[DFT (r2SCAN)] CoFeY2Ge2C (No. 8): elastic constant (C44) = 94.6 GPa, elastic constant (C55) = 59.2 GPa, elastic constant (C66) = 64.8 GPa, elastic constant (C15) = 6.7 GPa, elastic constant (C25) = 9.5 GPa, elastic constant (C35) = -24.2 GPa
[DFT (r2SCAN)] Ag3Mg9La (No. 12): elastic constant (C46) = 1.0 GPa
[r2SCAN+rVV10] Mg2GeBr6 (No. 162): elastic constant (C11) = 58.4 GPa, elastic constant (C12) = 16.8 GPa, elastic constant (C13) = 8.1 GPa, elastic constant (C33) = 23.6 GPa, elastic constant (C44) = 5.7 GPa, elastic constant (C15) = 2.2 GPa
[DFT (r2SCAN)] Zn2Ag2Ca (No. 139): elastic constant (C11) = 70.9 GPa, elastic constant (C12) = 54.7 GPa, elastic constant (C13) = 63.0 GPa, elastic constant (C33) = 92.8 GPa, elastic constant (C44) = 24.7 GPa, elastic constant (C66) = 27.8 GPa
[r2SCAN+rVV10] C2H2Cl2N2PbS2 (No. 19): elastic constant (C44) = 11.8 GPa, elastic constant (C55) = 8.3 GPa, elastic constant (C66) = 9.5 GPa
[DFT (r2SCAN)] Zn3RuSc4 (No. 123): elastic constant (C11) = 160 GPa, elastic constant (C12) = 66.0 GPa, elastic constant (C13) = 69.4 GPa, elastic constant (C33) = 127 GPa, elastic constant (C44) = 67.4 GPa, elastic constant (C66) = 65.9 GPa
[DFT (r2SCAN)] Pt5RhSc4 (No. 12): elastic constant (C11) = 248 GPa, elastic constant (C12) = 133 GPa, elastic constant (C13) = 114 GPa, elastic constant (C22) = 216 GPa, elastic constant (C23) = 144 GPa, elastic constant (C33) = 264 GPa
[DFT (r2SCAN)] GaNi2Ge3 (No. 20): elastic constant (C11) = 235 GPa, elastic constant (C12) = 74.5 GPa, elastic constant (C13) = 83.7 GPa, elastic constant (C22) = 213 GPa, elastic constant (C23) = 73.9 GPa, elastic constant (C33) = 235 GPa